First-principles data

ZrPdSi in P31m, Ga substituting for Si (next to 6 Pd and 3 Zr), 1 in 9 by r²SCAN -> D(E) averaged from about 0.4 eV below to about 0.4 eV above EF 0.464 states/eV per atom
ordered Hf₀.₅Ti₁.₅AlC in P3m1, No. 156, neutral Ti vacancy (V(Ti)) (site 1 of 3), 32-atom cell by PBEsol -> D(E) averaged from about 0.4 eV below to about 0.4 eV above EF 0.541 states/eV per atom
intermetallic Sc₃Cu in Immm, No. 71 by PBEsol -> D(E) averaged from about 0.4 eV below to about 0.4 eV above EF 1.205 states/eV per atom
anti-CdI2-type Ti₂O by r²SCAN -> D(E) averaged from about 0.4 eV below to about 0.4 eV above EF 0.353 states/eV per atom
intermetallic V₂Ir₉Ni in P4/mmm, No. 123, neutral Ir vacancy (Vac(Ir)) (site 2 of 4), 48-atom cell by r²SCAN -> D(E) averaged from about 0.4 eV below to about 0.4 eV above EF 0.862 states/eV per atom
CaAuCuGe2 in I-4m2, neutral Cu vacancy, 25-atom cell by HSE06 -> D(E) averaged from about 0.4 eV below to about 0.4 eV above EF 0.292 states/eV per atom
intermetallic MgLaSn in P6₃/mmc, No. 194, substitutional In impurity at the Mg site (In(Mg)), 1 in 12 by HSE06 -> D(E) averaged from about 0.4 eV below to about 0.4 eV above EF 0.427 states/eV per atom
CaSc2Zn9 in C2/m, neutral Zn vacancy (site 1 of 4), 36-atom cell by vdW-DF2 -> D(E) averaged from about 0.4 eV below to about 0.4 eV above EF 0.674 states/eV per atom
Ba3FeTa2O9 in P-3m1, neutral O vacancy (next to 1 Fe and 1 Ta), 30-atom cell by PBEsol -> D(E) averaged from about 0.4 eV below to about 0.4 eV above EF 0.241 states/eV per atom, near-EF spin polarization -81.33 %, total magnetization of the cell 6.02 Bohr magnetons, max. atomic spin moment ms 3.405 Bohr magnetons
Sc₂NbB₆ (scandium niobium boride) in P6/mmm, No. 191, neutral B vacancy (V(B)), 27-atom cell by MN15-L -> D(E) averaged from about 0.4 eV below to about 0.4 eV above EF 0.254 states/eV per atom
intermetallic Ti₆GaSn₂ in P31m, No. 157, neutral Sn self-interstitial (Snᵢ), 27-atom cell by PBEsol -> D(E) averaged from about 0.4 eV below to about 0.4 eV above EF 0.953 states/eV per atom
ordered PtS₀.₇₅Te₁.₂₅ in P3m1, No. 156, neutral S vacancy (V(S)) (site 2 of 3), 36-atom cell by TASK -> D(E) averaged from about 0.4 eV below to about 0.4 eV above EF 0.342 states/eV per atom
intermetallic BaCaBi in P4/nmm, No. 129 by r2SCAN+rVV10 -> D(E) averaged from about 0.4 eV below to about 0.4 eV above EF 1.131 states/eV per atom
intermetallic Pd₂AuBi₄ in R3̄m, No. 166 by r²SCAN -> D(E) averaged from about 0.4 eV below to about 0.4 eV above EF 0.399 states/eV per atom
RhGaSb in F-43m, Bi substituting for Sb, 1 in 8 by r2SCAN-L -> D(E) averaged from about 0.4 eV below to about 0.4 eV above EF 0.404 states/eV per atom
intermetallic Ca₃Pd₂ in P4/mbm, No. 127, neutral Ca vacancy (V(Ca)) (4-fold site), 30-atom cell by PBEsol -> D(E) averaged from about 0.4 eV below to about 0.4 eV above EF 0.467 states/eV per atom
Ti2VGe2 in P4/mbm, neutral Ti-on-Ge antisite, 30-atom cell by PBEsol -> D(E) averaged from about 0.4 eV below to about 0.4 eV above EF 0.732 states/eV per atom
Ti₅Ge₃ (titanium germanide) in P6₃/mcm, No. 193, substitutional Li impurity at the Ge site (Li(Ge)), 8.33% Li by TASK -> D(E) averaged from about 0.4 eV below to about 0.4 eV above EF 0.631 states/eV per atom
SrCa2Zn2 in P4/mbm, Cd substituting for Zn, 1 in 12 by AM05 -> D(E) averaged from about 0.4 eV below to about 0.4 eV above EF 0.790 states/eV per atom
HfZr2Pd4As4 in P1, neutral Zr interstitial, 33-atom cell by HSE06 -> D(E) averaged from about 0.4 eV below to about 0.4 eV above EF 0.306 states/eV per atom
ThSi2-type YSi2 in I41/amd, K substituting for Y, 25% K by r2SCAN-L -> D(E) averaged from about 0.4 eV below to about 0.4 eV above EF 0.362 states/eV per atom
Ti₄Ni₂O (titanium nickel oxide) in Fd3̄m, No. 227, substitutional Hf impurity at the Ti site (Hf(Ti)) (16-fold site), 1 in 16 by HSE06 -> D(E) averaged from about 0.4 eV below to about 0.4 eV above EF 0.346 states/eV per atom, near-EF spin polarization 21.96 %, total magnetization of the cell 13.26 Bohr magnetons, max. atomic spin moment ms 0.614 Bohr magnetons
L12 Ni₃Al, substitutional In impurity at the Al site (In(Al)), 11.1% In by r²SCAN -> D(E) averaged from about 0.4 eV below to about 0.4 eV above EF 0.637 states/eV per atom, near-EF spin polarization -49.87 %, total magnetization of the cell 7.755 Bohr magnetons, max. atomic spin moment ms 0.353 Bohr magnetons
intermetallic Pd₂AuCu₃ in P4/mmm, No. 123 by PBEsol -> D(E) averaged from about 0.4 eV below to about 0.4 eV above EF 0.373 states/eV per atom
intermetallic RuIr₃ in I4/mmm, No. 139, substitutional Co impurity at the Ru site (Co(Ru)), 1 in 8 by r2SCAN+rVV10 -> D(E) averaged from about 0.4 eV below to about 0.4 eV above EF 0.832 states/eV per atom, near-EF spin polarization -2.54 %, max. atomic spin moment ms 1.957 Bohr magnetons
NiBi2O6 in P42/mnm, Cl substituting for O (next to 1 Ni), 1 in 24 by r²SCAN -> D(E) averaged from about 0.4 eV below to about 0.4 eV above EF 0.091 states/eV per atom, near-EF spin polarization -18.97 %, total magnetization of the cell 7.961 Bohr magnetons, max. atomic spin moment ms 1.661 Bohr magnetons
MgSn4Se5 in C2/m, Bi substituting for Sn (site 2 of 2), 1 in 12 by PBEsol -> D(E) averaged from about 0.4 eV below to about 0.4 eV above EF 0.189 states/eV per atom
KTiS₂ (potassium titanium sulfide) in R3m, No. 160 by HSE06 -> D(E) averaged from about 0.4 eV below to about 0.4 eV above EF 0.513 states/eV per atom
SrAg3Ga2 in P6/mmm, neutral Sr interstitial, 36-atom cell by WC -> D(E) averaged from about 0.4 eV below to about 0.4 eV above EF 0.432 states/eV per atom
intermetallic WTaMoRu₅ in Cm, No. 8 by LDA (VWN) -> D(E) averaged from about 0.4 eV below to about 0.4 eV above EF 0.890 states/eV per atom
intermetallic NiAg₂Cu₅ in Cm, No. 8 by r²SCAN -> D(E) averaged from about 0.4 eV below to about 0.4 eV above EF 0.456 states/eV per atom
GaSn₂Sb (gallium tin antimonide) in I4̄2d, No. 122 by PBEsol -> D(E) averaged from about 0.4 eV below to about 0.4 eV above EF 0.109 states/eV per atom